Crystal & Space group & Case & Method & Result \\
\hline
HfO$_5$Sc$_2$ & Cmcm & - & HSE06+BSE & binding energy of the lowest direct exciton 0.920 eV; energy of the lowest bright exciton 5.824 eV; refractive index at 589 nm with excitons 2.022 \\
Au$_3$Pt(110) slab & Pmmm & slab thickness = 11.6 Å & HSE06 & work function 5.33 eV \\
ScNbGe & P4/nmm & - & PBEsol & volume 18.5 Å³ per atom \\
MoTa$_6$ & I4/mmm & - & WC & density of states within about 0.2 eV of the Fermi level 1.238 states/eV per atom \\